Q: What does MACE-MPA-0+D3(BJ) (machine-learned potential) give for the (11-20) surface of MgZnPI (P3m1) (8.5 Å film)?
A: The surface energy is 0.43 J m⁻².